DFT results

| Compound | Case | Method | Remark | Oxygen-17 quadrupolar coupling C_Q [MHz] | Electric field gradient asymmetry parameter |
|---|---|---|---|---|---|
| reduced-density amorphous InGaZnO<sub>4</sub> (ρ = 4.75 g cm⁻³) | O atom (bonded to 1 In, 1 Ga and 1 Zn at 1.79 to 2.11 Å), sample 5, generated by quenching, no defect introduced | r²SCAN | such values missed their lab check; a learned potential made the glass | 5.24 | 0.46 |